Relaxed structures from a DFT study of these cases:
- N on O's site with added F near the interface of amorphous HfO2 on amorphous In2O3
- N on O's site near the interface of amorphous HfO2 on amorphous In2O3

They can include metastable forms and reference structures, such as a clean host or a free molecule. Learned potentials proposed many of the starting structures, and made any amorphous part.

A periodic cell (Hf40In52NO157, charge +3), relaxed in r2SCAN:
250
Lattice="11 0 0 0 11 0 0 0 26.2338" pbc="T T T"
Hf 5.261 5.428 0.13
O 10.969 4.441 0.2
O 9.488 7.16 0.319
Hf 7.731 8.168 0.259
O 5.779 9.477 0.273
O 1.058 0.777 0.545
In 9.757 0.182 0.602
O 3.687 6.495 0.646
O 7.656 0.873 0.719
In 1.604 5.642 0.801
O 2.704 3.641 0.977
O 2.665 9.586 1.174
In 0.681 2.806 1.33
In 5.712 0.371 1.415
In 4.319 8.342 1.413
O 3.753 1.232 1.595
O 8.69 9.487 1.627
O 9.868 1.882 1.875
In 7.941 2.858 1.946
In 10.652 8.444 1.937
O 5.549 4.787 1.979
O 6.648 7.611 1.967
O 1.162 7.085 2.369
In 2.116 0.141 2.477
O 6.065 2.145 2.571
In 4.18 3.148 2.597
O 0.771 4.508 2.672
O 8.293 4.72 3.073
O 0.252 10.146 3.192
O 1.262 1.875 3.318
In 6.586 6.038 3.334
O 5.717 10.283 3.317
O 4.201 7.712 3.441
In 7.528 9.118 3.365
In 10.228 5.542 3.59
O 9.549 7.601 3.612
In 2.456 6.592 3.926
In 10.22 1.366 3.965
O 8.228 1.984 3.967
O 3.376 4.616 4.068
O 4.283 2.12 4.548
In 1.483 3.614 4.504
In 6.386 1.01 4.553
O 2.743 10.631 4.587
O 6.912 7.635 4.822
O 10.331 3.415 4.93
In 4.389 9.232 4.922
O 8.152 10.443 4.85
O 0.894 5.684 5.124
In 8.174 3.755 5.156
O 6.336 5.092 5.209
In 0.915 9.685 5.153
O 2.382 8.101 5.483
In 8.993 7.711 5.641
In 4.739 3.845 5.669
O 9.095 5.654 5.665
O 10.768 0.5 5.811
O 6.649 2.573 6.017
In 3.303 1.058 6.124
O 5.187 10.881 6.161
O 1.874 2.75 6.407
O 10.624 8.847 6.595
In 6.078 6.658 6.654
In 9.018 10.553 6.735
In 10.749 4.928 6.764
O 4.775 8.309 6.933
O 4.202 5.469 6.992
In 2.891 7.077 7.216
O 7.932 8.648 7.21
O 4.263 2.601 7.417
In 0.397 1.665 7.547
O 2.047 0.056 7.716
O 10.083 3.243 7.788
O 7.577 0.455 8.011
In 6.2 2.016 7.992
O 1.52 5.428 7.951
In 5.925 9.848 8.017
In 2.902 3.894 8.327
O 9.665 5.953 8.421
O 10.2 0.051 8.538
In 0.604 9.528 8.6
O 7.064 3.719 8.707
O 6.565 6.644 8.689
O 1.989 7.97 8.846
In 8.436 7.611 8.983
O 5.036 0.558 9.136
O 1.63 2.374 9.297
In 9.015 4.08 9.412
In 2.896 0.674 9.624
In 0.573 6.358 9.598
O 7.254 9.443 9.714
O 10.382 8.176 9.816
O 4 4.577 9.946
In 5.996 5.023 9.915
In 8.585 0.257 9.978
O 4.501 9.229 10.225
O 9.461 2.191 10.481
O 1.516 10.19 10.559
O 10.643 4.867 10.696
In 2.721 8.458 10.882
In 0.432 2.893 11.002
In 6.116 8.192 11.065
O 7.656 4.394 11.241
O 8.004 7.256 11.155
In 5.371 0.099 11.27
O 1.872 6.65 11.39
O 3.628 1.103 11.532
O 7.232 0.968 11.577
O 5.465 6.294 11.622
In 9.744 8.164 11.825
O 9.438 10.271 11.755
In 3.591 5.306 11.947
O 1.957 4.025 11.993
In 8.299 2.68 12.32
O 0.978 1.583 12.539
In 0.469 10.608 12.482
O 6.112 9.609 12.632
In 7.714 5.821 12.735
In 0.325 5.248 12.857
O 10.179 3.503 12.959
In 2.943 2.362 13.123
O 4.56 3.687 13.057
N 3.365 8.809 13.134
O 9.627 6.579 13.241
O 0.236 8.65 13.167
In 7.901 10.573 13.3
O 2.675 9.791 13.376
O 9.017 1.367 13.878
O 7.154 3.318 14.093
O 3.842 5.993 14.193
Hf 10.963 2.24 14.486
O 1.465 3.602 14.487
O 6.706 5.884 14.485
O 0.374 0.189 14.556
O 3.625 1.033 14.665
O 0.786 6.238 14.663
O 8.767 9.082 14.703
Hf 5.396 4.202 14.781
Hf 10.581 7.901 14.971
O 6.902 0.283 15.11
Hf 4.355 7.875 15.064
Hf 2.328 5.226 15.515
In 2.107 10.73 15.51
Hf 7.919 2.13 15.593
O 9.709 3.351 15.704
O 6.148 8.21 15.688
O 1.309 8.649 15.675
O 3.607 3.699 15.926
O 3.879 9.644 15.957
Hf 4.982 0.563 16.125
O 5.893 2.504 16.231
O 9.252 6.346 16.168
Hf 7.234 6.694 16.397
O 9.139 0.732 16.537
O 0.961 1.781 16.488
O 3.295 6.97 16.513
Hf 8.111 9.965 16.459
O 5.712 5.287 16.645
O 10.131 9.422 17.005
Hf 9.404 4.576 17.255
O 1.588 4.771 17.326
O 6.239 10.529 17.4
O 7.979 3.145 17.468
Hf 2.124 8.266 17.505
Hf 10.894 0.463 17.618
O 3.641 0.993 17.579
Hf 2.512 2.871 17.601
O 7.841 8.252 17.666
O 1.627 10.27 17.714
Hf 6.195 3.923 17.982
O 0.523 7.26 18.127
O 7.637 5.533 18.219
O 4.34 3.3 18.491
O 10.532 4.287 18.817
Hf 9.857 8.469 18.831
O 8.434 10.253 18.823
O 1.399 1.442 18.994
O 9.95 1.477 19.063
Hf 6.518 9.536 19.094
O 3.056 8.876 19.263
Hf 1.134 5.62 19.405
O 5.775 7.706 19.39
Hf 2.9 10.982 19.384
O 3.058 6.152 19.518
O 2.076 3.692 19.588
O 8.952 7.106 19.938
O 4.929 10.579 19.856
O 6.055 4.374 20.049
O 10.579 9.784 20.121
Hf 0.182 2.766 20.157
Hf 7.07 6.282 20.252
Hf 8.809 0.502 20.445
Hf 4.038 3.499 20.47
O 7.125 1.684 20.566
Hf 3.969 7.477 20.563
O 3.633 1.535 20.75
O 0.444 7.252 20.662
O 7.123 10.112 21.036
O 0.266 4.76 21.179
O 1.92 10.573 21.227
O 9.509 2.354 21.347
O 8.378 5.009 21.294
Hf 5.563 0.631 21.525
O 5.431 6.533 21.606
Hf 0.834 8.929 21.741
Hf 7.4 3.362 21.826
O 3.155 4.585 21.9
Hf 9.821 6.418 21.866
O 1.041 2.294 21.979
O 7.745 7.475 22.015
O 5.319 2.731 22.118
O 2.725 7.839 22.105
O 9.289 10.962 22.324
O 9.978 8.406 22.628
O 4.21 10.765 22.708
Hf 2.425 0.914 22.818
Hf 7.987 9.431 22.884
Hf 1.272 4.307 23.013
O 6.442 4.651 23.217
Hf 10.183 1.615 23.269
O 0.456 6.275 23.297
O 6.727 0.193 23.467
O 8.165 2.647 23.485
Hf 4.391 4.271 23.534
Hf 6.571 6.651 23.503
O 6.144 8.683 23.698
O 0.771 0.426 23.819
O 2.924 2.704 23.775
O 10.681 3.496 23.914
O 8.959 6.208 23.921
O 1.134 8.859 23.852
Hf 2.604 7.184 24.123
O 4.63 6.255 24.198
O 2.508 5.121 24.396
Hf 5.003 10.199 24.538
Hf 10.43 7.761 24.723
O 3.108 0.318 24.84
O 8.572 8.951 24.796
O 9.284 0.976 24.977
O 3.505 8.802 24.981
Hf 7.357 1.677 25.077
In 9.345 4.58 25.203
O 4.905 3.718 25.436
O 5.428 1.034 25.54
O 6.781 6.542 25.648
Hf 1.746 10.006 25.567
O 1.223 7.218 25.676
In 3.46 2.134 25.857
O 7.821 3.485 26.114
O 10.86 9.437 26.224

A periodic cell (Hf40In52NO157, charge +3), relaxed in r2SCAN:
250
Lattice="11 0 0 0 11 0 0 0 26.2338" pbc="T T T"
Hf 5.266 5.442 0.118
O 10.92 4.44 0.23
Hf 7.726 8.161 0.242
O 9.469 7.143 0.275
O 5.74 9.493 0.291
In 9.742 0.173 0.61
O 1.008 0.796 0.557
O 3.671 6.499 0.573
O 7.627 0.885 0.745
In 1.587 5.64 0.777
O 2.662 3.649 0.97
O 2.651 9.642 1.139
In 5.671 0.388 1.412
In 0.64 2.809 1.354
In 4.242 8.337 1.369
O 3.726 1.263 1.615
O 8.69 9.48 1.603
O 9.83 1.865 1.93
O 6.647 7.595 1.941
In 10.659 8.401 1.928
In 7.916 2.808 1.965
O 5.486 4.833 1.987
O 1.275 7.138 2.292
In 2.092 0.147 2.486
O 6.011 2.199 2.576
In 4.12 3.213 2.587
O 0.772 4.524 2.678
O 8.2 4.614 3.124
O 0.282 10.11 3.196
O 1.23 1.874 3.339
In 6.556 6.048 3.349
In 7.487 9.139 3.309
O 4.157 7.771 3.411
O 5.759 10.36 3.365
O 9.555 7.429 3.477
In 10.159 5.426 3.606
In 2.416 6.615 3.933
In 10.196 1.301 3.988
O 8.156 1.774 4.092
O 3.341 4.658 4.091
In 6.16 1.16 4.529
In 1.446 3.62 4.522
O 4.192 2.194 4.562
O 2.733 10.643 4.614
O 6.836 7.678 4.773
O 8.718 9.899 4.806
O 10.252 3.406 4.86
In 4.383 9.235 4.929
O 0.853 5.669 5.131
In 8.139 3.722 5.193
O 6.314 5.141 5.247
In 0.898 9.68 5.179
In 9.004 7.802 5.499
O 2.391 8.098 5.507
In 4.686 3.928 5.707
O 9.041 5.699 5.678
O 10.778 0.515 5.857
O 6.552 2.643 6.028
In 3.242 1.085 6.141
O 5.174 10.931 6.145
O 1.825 2.774 6.425
In 6.141 6.732 6.681
O 10.688 8.825 6.687
In 10.703 5.013 6.794
In 9.055 10.499 6.769
O 4.789 8.357 6.953
O 4.217 5.514 7.058
O 7.896 8.562 7.185
In 2.913 7.121 7.266
O 4.213 2.611 7.438
In 0.346 1.691 7.578
O 2.041 0.084 7.747
O 10.029 3.275 7.754
O 7.569 0.446 7.955
In 6.162 2.009 7.99
O 1.506 5.474 7.963
In 5.92 9.887 8.021
In 2.861 3.922 8.345
O 9.667 5.933 8.468
O 10.193 0.038 8.582
In 0.641 9.529 8.627
O 7.065 3.702 8.687
O 6.518 6.685 8.78
In 8.487 7.597 8.95
O 2.058 8.002 8.923
O 5.042 0.568 9.165
O 1.565 2.408 9.302
In 9.008 4.079 9.437
In 2.883 0.74 9.612
In 0.636 6.371 9.66
O 7.277 9.434 9.683
O 10.426 8.17 9.817
In 5.973 4.952 9.905
In 8.542 0.218 9.991
O 3.968 4.56 9.967
O 4.526 9.263 10.274
O 9.392 2.154 10.498
O 1.544 10.222 10.619
O 10.651 4.879 10.717
In 6.113 8.047 10.852
In 0.396 2.901 11.03
In 2.745 8.522 11.014
O 8.058 7.231 11.105
O 7.658 4.352 11.243
In 5.234 0.068 11.386
O 1.947 6.688 11.434
O 3.566 1.214 11.499
O 5.53 6.201 11.615
O 7.151 0.797 11.682
In 9.78 8.131 11.817
O 9.425 10.236 11.759
O 1.935 4.05 12.008
In 3.607 5.306 11.982
In 8.243 2.633 12.335
O 0.943 1.59 12.546
In 0.424 10.62 12.484
In 7.689 5.845 12.698
O 6.335 9.065 12.765
In 0.307 5.21 12.916
O 3.985 8.663 12.949
O 10.138 3.482 12.953
O 4.553 3.65 13.056
O 0.303 8.644 13.134
In 2.898 2.386 13.156
N 5.008 9.661 13.216
O 9.63 6.581 13.253
In 7.947 10.511 13.341
O 9.009 1.341 13.877
O 7.116 3.251 14.081
O 3.912 5.963 14.187
O 0.356 0.179 14.532
Hf 10.934 2.236 14.493
O 1.427 3.611 14.498
O 6.775 5.822 14.502
O 3.561 0.97 14.636
O 0.81 6.243 14.676
O 8.818 9.079 14.732
Hf 5.391 4.199 14.77
Hf 4.38 8 14.909
Hf 10.599 7.89 14.965
O 6.897 0.242 15.095
Hf 2.381 5.269 15.519
Hf 7.892 2.104 15.598
O 1.286 8.708 15.646
In 2.052 10.785 15.568
O 9.673 3.347 15.694
O 6.142 8.2 15.672
O 3.59 3.676 15.9
O 3.786 9.623 16.036
Hf 4.96 0.521 16.092
O 5.866 2.462 16.227
O 9.251 6.352 16.184
Hf 7.208 6.688 16.389
O 3.298 7.005 16.406
O 9.13 0.727 16.539
O 0.939 1.75 16.486
Hf 8.113 9.948 16.486
O 5.695 5.265 16.643
O 10.127 9.443 17.056
Hf 9.371 4.576 17.245
O 1.635 4.792 17.328
Hf 2.201 8.305 17.441
O 6.218 10.518 17.388
O 3.616 0.987 17.547
O 7.954 3.13 17.463
Hf 2.499 2.872 17.585
Hf 10.857 0.456 17.665
O 7.834 8.247 17.671
O 1.6 10.281 17.743
Hf 6.172 3.903 17.977
O 0.583 7.286 18.08
O 7.618 5.521 18.216
O 4.317 3.282 18.484
O 10.539 4.304 18.779
O 8.415 10.273 18.828
Hf 9.921 8.449 18.853
O 1.377 1.455 19.001
O 9.916 1.515 19.073
Hf 6.511 9.548 19.095
O 3.072 8.882 19.248
Hf 1.146 5.638 19.356
O 5.765 7.719 19.391
Hf 2.888 10.993 19.379
O 3.078 6.134 19.522
O 2.061 3.701 19.582
O 4.92 10.61 19.846
O 8.937 7.106 19.924
O 6.03 4.378 20.038
O 10.575 9.827 20.115
Hf 0.165 2.795 20.154
Hf 7.056 6.286 20.225
Hf 8.789 0.52 20.452
Hf 4.015 3.52 20.461
O 7.108 1.704 20.572
O 0.405 7.3 20.592
Hf 3.96 7.483 20.555
O 3.612 1.552 20.753
O 7.101 10.135 21.043
O 0.252 4.791 21.15
O 1.914 10.583 21.226
O 8.353 5.024 21.291
O 9.491 2.38 21.358
Hf 5.541 0.651 21.52
O 5.421 6.53 21.595
Hf 0.827 8.942 21.731
Hf 7.383 3.376 21.833
Hf 9.803 6.434 21.84
O 3.135 4.598 21.898
O 1.019 2.316 21.979
O 7.725 7.5 21.997
O 5.299 2.75 22.115
O 2.703 7.846 22.089
O 9.271 10.986 22.334
O 9.963 8.423 22.606
O 4.196 10.783 22.711
Hf 2.411 0.936 22.813
Hf 7.97 9.447 22.881
Hf 1.25 4.333 22.995
O 6.428 4.657 23.229
Hf 10.165 1.643 23.277
O 0.456 6.308 23.251
O 6.71 0.209 23.482
O 8.147 2.66 23.496
Hf 4.371 4.282 23.528
Hf 6.551 6.663 23.474
O 6.13 8.696 23.707
O 0.757 0.451 23.826
O 2.912 2.718 23.772
O 1.119 8.881 23.84
O 10.662 3.53 23.913
O 8.956 6.219 23.894
Hf 2.589 7.194 24.115
O 4.609 6.269 24.172
O 2.482 5.131 24.39
Hf 4.987 10.215 24.54
Hf 10.414 7.773 24.697
O 3.093 0.344 24.839
O 8.566 8.972 24.788
O 9.271 1 24.999
O 3.479 8.821 24.973
Hf 7.343 1.69 25.084
In 9.313 4.608 25.211
O 4.881 3.735 25.439
Hf 1.716 10.037 25.545
O 5.41 1.053 25.55
O 6.778 6.546 25.615
O 1.192 7.206 25.646
In 3.439 2.153 25.856
O 7.799 3.493 26.132
O 10.851 9.431 26.224

A periodic cell (Hf40In52NO157, charge +1), relaxed in r2SCAN:
250
Lattice="11 0 0 0 11 0 0 0 26.2338" pbc="T T T"
O 10.866 9.424 -0.001
Hf 5.267 5.427 0.125
O 10.97 4.432 0.2
O 9.486 7.148 0.316
Hf 7.73 8.162 0.256
O 5.782 9.47 0.269
O 1.059 0.763 0.544
In 9.759 0.167 0.596
O 3.695 6.495 0.638
O 7.659 0.856 0.708
In 1.609 5.636 0.811
O 2.704 3.631 0.973
O 2.681 9.578 1.173
In 0.683 2.794 1.331
In 5.712 0.361 1.414
In 4.333 8.33 1.436
O 3.75 1.222 1.594
O 8.69 9.47 1.63
O 9.868 1.866 1.872
In 7.941 2.842 1.944
O 5.545 4.777 1.971
O 6.634 7.594 1.957
In 10.655 8.424 1.951
O 1.194 7.089 2.371
In 2.119 0.123 2.486
O 6.063 2.134 2.561
In 4.179 3.136 2.601
O 0.782 4.502 2.664
O 8.288 4.697 3.058
O 0.256 10.126 3.2
O 1.261 1.86 3.309
In 6.593 6.016 3.33
O 5.717 10.264 3.303
In 7.528 9.101 3.371
O 4.198 7.697 3.457
In 10.218 5.498 3.597
O 9.545 7.563 3.602
In 10.214 1.34 3.964
O 8.219 1.965 3.961
In 2.453 6.58 3.96
O 3.372 4.598 4.068
O 4.283 2.105 4.548
In 1.482 3.593 4.506
In 6.384 0.987 4.561
O 2.746 10.613 4.581
O 6.919 7.609 4.81
O 8.155 10.431 4.847
O 10.326 3.397 4.883
In 4.384 9.211 4.942
O 0.881 5.661 5.119
In 8.173 3.722 5.174
O 6.342 5.06 5.195
In 0.924 9.672 5.178
O 2.389 8.081 5.52
In 9.005 7.679 5.645
In 4.736 3.829 5.68
O 9.095 5.62 5.656
O 10.766 0.481 5.808
O 6.645 2.545 6.027
In 3.307 1.038 6.133
O 5.19 10.864 6.149
O 1.866 2.722 6.405
In 6.079 6.639 6.643
O 10.62 8.817 6.591
In 9.026 10.516 6.744
In 10.755 4.921 6.776
O 4.787 8.301 6.946
O 4.207 5.473 6.964
O 7.927 8.622 7.198
In 2.917 7.085 7.285
O 4.261 2.588 7.421
In 0.393 1.628 7.561
O 2.056 0.015 7.698
O 10.061 3.211 7.739
O 1.526 5.405 7.949
O 7.588 0.434 8.01
In 6.199 1.99 8.013
In 5.935 9.831 8.034
In 2.881 3.852 8.348
O 9.665 5.94 8.405
O 10.21 0.013 8.54
O 7.067 3.704 8.691
O 6.569 6.615 8.666
In 0.63 9.496 8.655
O 2.009 7.936 8.927
In 8.422 7.591 8.985
O 5.05 0.52 9.131
O 1.624 2.316 9.294
In 9.026 4.053 9.394
In 2.913 0.6 9.628
In 0.582 6.348 9.605
O 7.257 9.41 9.718
O 10.363 8.153 9.819
O 3.998 4.604 9.914
In 6.004 5.013 9.906
In 8.587 0.233 9.992
O 4.452 9.243 10.305
O 9.471 2.169 10.464
O 10.659 4.809 10.644
O 1.513 10.173 10.569
In 0.435 2.835 11.018
In 6.082 8.199 11.11
In 2.701 8.457 11.137
O 7.665 4.381 11.219
O 7.975 7.243 11.151
In 5.351 0.086 11.336
O 1.8 6.577 11.424
O 3.677 1.22 11.465
O 7.227 0.986 11.557
O 5.465 6.269 11.618
In 9.697 8.184 11.816
O 9.478 10.298 11.772
O 1.981 3.965 11.944
In 3.589 5.282 11.927
In 8.303 2.676 12.309
O 0.977 1.557 12.604
O 6.211 9.628 12.64
In 0.552 10.562 12.562
In 7.713 5.796 12.722
In 0.361 5.261 12.8
O 10.192 3.517 12.933
O 4.575 3.681 13.04
In 2.958 2.356 13.112
O 9.616 6.557 13.213
O 0.175 8.621 13.172
N 3.258 8.712 13.221
O 2.668 9.998 13.264
In 7.944 10.599 13.319
O 9.017 1.401 13.891
O 7.14 3.335 14.074
O 3.892 5.938 14.197
O 1.484 3.649 14.446
Hf 10.973 2.305 14.504
O 6.722 5.887 14.479
O 0.769 6.217 14.649
O 0.322 0.258 14.718
O 3.652 1.123 14.716
O 8.769 9.099 14.739
Hf 5.376 4.229 14.769
Hf 10.537 7.847 14.943
Hf 4.312 7.915 14.914
O 6.897 0.317 15.129
In 2.164 10.619 15.265
Hf 2.336 5.27 15.509
Hf 7.904 2.166 15.589
O 6.125 8.245 15.621
O 9.672 3.425 15.676
O 1.206 8.663 15.673
O 3.596 3.727 15.939
O 3.861 9.646 15.996
Hf 4.968 0.583 16.148
O 5.891 2.541 16.249
O 9.228 6.388 16.163
Hf 7.184 6.75 16.361
O 3.24 7.023 16.422
O 0.916 1.992 16.521
Hf 8.111 10.006 16.475
O 9.109 0.786 16.556
O 5.697 5.325 16.641
O 10.117 9.505 17.066
Hf 9.384 4.62 17.249
O 1.62 4.841 17.346
Hf 2.124 8.33 17.444
O 6.23 10.541 17.418
Hf 10.945 0.529 17.513
O 7.981 3.179 17.477
O 3.678 1.044 17.633
Hf 2.514 2.91 17.586
O 7.824 8.279 17.663
O 1.641 10.324 17.679
Hf 6.191 3.959 17.969
O 0.539 7.314 18.145
O 7.622 5.568 18.219
O 4.343 3.364 18.498
O 10.536 4.306 18.799
Hf 9.861 8.509 18.839
O 8.405 10.261 18.852
O 1.413 1.459 18.986
O 9.983 1.442 19.052
Hf 6.51 9.539 19.095
O 3.047 8.879 19.244
Hf 2.896 10.998 19.349
Hf 1.147 5.646 19.384
O 5.774 7.703 19.386
O 2.07 3.707 19.59
O 3.083 6.129 19.567
O 8.969 7.107 19.931
O 4.917 10.571 19.872
Hf 0.185 2.775 20.127
O 6.075 4.378 20.062
Hf 7.081 6.289 20.237
O 10.534 9.781 20.197
Hf 8.832 0.497 20.438
Hf 4.035 3.517 20.464
O 7.131 1.679 20.569
Hf 3.97 7.502 20.556
O 3.639 1.55 20.745
O 0.46 7.267 20.678
O 7.108 10.111 21.056
O 0.264 4.777 21.171
O 1.923 10.579 21.22
O 9.515 2.364 21.331
O 8.384 5.019 21.298
Hf 5.561 0.636 21.514
O 5.437 6.549 21.606
Hf 7.401 3.366 21.81
Hf 0.833 8.943 21.751
O 3.154 4.585 21.911
Hf 9.831 6.426 21.856
O 1.041 2.307 21.967
O 7.754 7.484 22.011
O 5.323 2.737 22.119
O 2.738 7.851 22.116
O 9.275 10.978 22.34
O 9.98 8.41 22.647
O 4.217 10.777 22.713
Hf 2.425 0.918 22.803
Hf 7.988 9.436 22.884
Hf 1.271 4.316 22.998
O 6.445 4.652 23.217
Hf 10.186 1.628 23.255
O 0.466 6.281 23.298
O 6.732 0.191 23.49
O 8.162 2.644 23.474
Hf 4.393 4.266 23.532
Hf 6.569 6.652 23.486
O 6.147 8.683 23.702
O 0.769 0.43 23.798
O 2.931 2.698 23.776
O 10.679 3.508 23.905
O 8.967 6.21 23.919
O 1.137 8.859 23.864
Hf 2.606 7.179 24.121
O 4.63 6.252 24.193
O 2.507 5.116 24.395
Hf 5.005 10.199 24.539
Hf 10.432 7.757 24.725
O 3.103 0.312 24.84
O 8.574 8.957 24.805
O 9.301 0.995 24.98
O 3.508 8.799 24.976
Hf 7.362 1.669 25.068
In 9.345 4.582 25.203
O 4.906 3.717 25.436
O 5.426 1.036 25.544
O 6.786 6.538 25.637
Hf 1.756 9.996 25.576
O 1.225 7.208 25.679
In 3.462 2.128 25.856
O 7.822 3.479 26.11

A periodic cell (Hf40In52NO157, charge +5), relaxed in r2SCAN:
250
Lattice="11 0 0 0 11 0 0 0 26.2338" pbc="T T T"
Hf 5.252 5.437 0.113
O 10.92 4.461 0.214
Hf 7.724 8.171 0.24
O 9.473 7.162 0.286
O 5.752 9.488 0.278
O 1.015 0.811 0.545
In 9.742 0.191 0.601
O 3.658 6.494 0.586
O 7.629 0.904 0.737
In 1.579 5.651 0.771
O 2.663 3.655 0.96
O 2.625 9.641 1.145
In 0.641 2.826 1.324
In 4.23 8.353 1.324
In 5.68 0.392 1.387
O 3.736 1.264 1.598
O 8.689 9.51 1.593
O 9.835 1.893 1.907
In 7.924 2.837 1.938
In 10.641 8.433 1.915
O 5.497 4.847 1.985
O 6.677 7.623 1.964
O 1.211 7.131 2.304
In 2.091 0.171 2.464
O 6.021 2.22 2.547
In 4.125 3.224 2.555
O 0.757 4.53 2.665
O 8.222 4.654 3.11
O 0.259 10.154 3.186
O 1.234 1.896 3.33
In 6.559 6.077 3.337
In 7.5 9.156 3.3
O 5.767 10.371 3.334
O 4.165 7.778 3.377
O 9.528 7.492 3.499
In 10.18 5.504 3.573
In 2.423 6.637 3.893
In 10.216 1.336 3.961
O 8.182 1.801 4.067
O 3.34 4.683 4.06
In 6.176 1.189 4.466
O 4.19 2.209 4.528
In 1.455 3.645 4.493
O 2.735 10.664 4.602
O 6.822 7.721 4.824
O 8.665 9.914 4.849
O 10.265 3.455 4.896
In 4.385 9.258 4.868
In 8.146 3.764 5.138
O 0.865 5.702 5.115
In 0.893 9.698 5.144
O 6.301 5.17 5.223
In 8.965 7.84 5.529
O 2.38 8.127 5.466
In 4.67 3.955 5.649
O 9.025 5.745 5.7
O 10.8 0.545 5.837
O 6.562 2.684 5.963
In 3.252 1.106 6.115
O 5.209 10.961 6.063
O 1.839 2.802 6.41
In 10.7 4.97 6.733
In 6.066 6.732 6.654
O 10.67 8.854 6.671
In 9.088 10.585 6.749
O 4.769 8.387 6.934
O 4.205 5.544 7.039
In 2.86 7.119 7.2
O 7.895 8.675 7.322
O 4.23 2.675 7.38
In 0.389 1.711 7.563
O 2.024 0.097 7.736
O 10.054 3.266 7.77
In 6.013 9.941 7.818
O 7.608 0.526 7.944
In 6.17 2.056 7.891
O 1.498 5.465 7.933
In 2.874 3.934 8.328
O 9.673 5.901 8.455
O 10.2 0.074 8.58
In 0.605 9.537 8.562
O 7.07 3.689 8.724
O 6.487 6.712 8.799
O 4.945 0.566 8.93
In 8.515 7.529 8.943
O 2.006 7.992 8.877
O 1.602 2.421 9.318
In 9.029 4.059 9.431
In 2.847 0.714 9.63
In 0.603 6.346 9.609
O 10.405 8.166 9.811
O 6.956 9.749 9.821
In 5.966 4.914 9.936
In 8.601 0.312 9.982
O 3.961 4.586 9.976
O 9.44 2.212 10.53
O 4.371 9.285 10.486
In 5.98 8.004 10.591
O 1.468 10.243 10.585
O 10.656 4.891 10.724
In 5.486 0.141 10.931
In 2.571 8.502 10.919
In 0.441 2.916 11.054
O 7.96 7.422 11.086
O 7.673 4.442 11.25
O 1.91 6.673 11.441
O 3.745 1.088 11.472
O 5.497 6.262 11.62
O 7.238 0.926 11.694
O 9.448 10.277 11.736
In 9.765 8.173 11.819
O 1.959 4.047 12.039
In 3.597 5.31 12.012
In 8.296 2.75 12.377
O 1.042 1.569 12.533
In 0.449 10.624 12.494
In 7.609 5.963 12.677
O 6.19 9.404 12.657
In 0.287 5.264 12.875
O 10.218 3.487 12.972
In 3 2.304 13.099
O 4.573 3.673 13.066
O 0.319 8.643 13.132
O 9.579 6.61 13.204
O 4.295 8.647 13.221
In 8.069 10.659 13.347
N 5.257 9.408 13.518
O 9.076 1.409 13.894
O 7.142 3.265 14.13
O 3.813 5.965 14.257
O 0.396 0.141 14.535
Hf 10.997 2.215 14.525
O 1.49 3.545 14.504
O 6.714 5.85 14.49
O 3.608 0.884 14.607
O 0.757 6.219 14.675
O 8.767 9.078 14.658
Hf 5.392 4.172 14.813
Hf 10.609 7.909 14.997
O 6.934 0.25 15.081
Hf 4.278 7.772 15.281
Hf 2.281 5.149 15.543
Hf 7.932 2.112 15.634
In 2.08 10.727 15.607
O 9.732 3.319 15.729
O 1.371 8.612 15.667
O 6.094 8.13 15.781
O 3.606 3.658 15.945
Hf 4.975 0.525 16.118
O 3.815 9.575 16.067
O 9.276 6.334 16.171
O 5.889 2.446 16.251
Hf 7.257 6.638 16.416
O 9.151 0.687 16.532
O 0.954 1.686 16.498
Hf 8.11 9.934 16.462
O 5.706 5.251 16.655
O 3.213 6.841 16.662
O 10.131 9.341 16.946
Hf 9.43 4.56 17.27
O 1.493 4.664 17.315
O 6.24 10.505 17.37
O 3.603 0.951 17.534
O 7.983 3.132 17.474
Hf 2.497 2.827 17.636
Hf 2.093 8.235 17.581
Hf 10.863 0.415 17.687
O 7.838 8.224 17.663
O 1.586 10.231 17.762
Hf 6.188 3.887 18.004
O 0.485 7.209 18.124
O 7.642 5.508 18.214
O 4.33 3.248 18.502
Hf 9.835 8.431 18.815
O 8.437 10.243 18.79
O 10.493 4.28 18.868
O 1.38 1.425 19.006
O 9.921 1.491 19.069
Hf 6.502 9.529 19.091
O 3.037 8.861 19.308
Hf 1.107 5.595 19.434
O 5.757 7.707 19.397
Hf 2.882 10.964 19.417
O 3.026 6.144 19.509
O 2.062 3.675 19.602
O 4.922 10.595 19.828
O 8.938 7.093 19.938
O 6.034 4.371 20.042
O 10.598 9.777 20.049
Hf 0.162 2.756 20.183
Hf 7.056 6.277 20.253
Hf 8.775 0.51 20.441
Hf 4.022 3.49 20.483
O 7.1 1.691 20.552
Hf 3.952 7.441 20.581
O 0.43 7.231 20.659
O 3.607 1.524 20.761
O 7.113 10.116 21.012
O 0.252 4.743 21.2
O 1.895 10.571 21.234
O 8.353 5.006 21.296
O 9.481 2.351 21.354
Hf 5.545 0.63 21.525
O 5.423 6.505 21.605
Hf 0.823 8.914 21.728
Hf 7.383 3.359 21.833
O 3.139 4.59 21.901
Hf 9.801 6.408 21.872
O 1.013 2.28 21.996
O 7.722 7.482 22
O 5.3 2.727 22.115
O 2.708 7.825 22.109
O 9.285 10.954 22.302
O 9.965 8.403 22.604
O 4.188 10.751 22.695
Hf 2.409 0.913 22.825
Hf 7.973 9.43 22.875
Hf 1.253 4.301 23.034
O 6.427 4.64 23.229
Hf 10.162 1.61 23.277
O 0.425 6.267 23.305
O 6.705 0.199 23.44
O 8.154 2.649 23.489
Hf 4.375 4.275 23.536
Hf 6.567 6.646 23.497
O 6.133 8.682 23.697
O 0.755 0.427 23.844
O 2.899 2.712 23.772
O 1.124 8.864 23.832
O 10.664 3.486 23.933
O 8.923 6.21 23.903
Hf 2.596 7.188 24.132
O 4.621 6.254 24.19
O 2.491 5.126 24.406
Hf 4.989 10.201 24.524
Hf 10.416 7.768 24.707
O 3.099 0.329 24.83
O 8.563 8.96 24.776
O 9.249 0.963 24.977
O 3.488 8.81 24.994
Hf 7.337 1.691 25.075
In 9.314 4.593 25.195
O 4.884 3.717 25.442
O 5.413 1.036 25.524
Hf 1.707 10.031 25.536
O 6.771 6.549 25.639
O 1.201 7.231 25.661
In 3.432 2.143 25.848
O 7.796 3.493 26.113
O 10.842 9.446 26.211
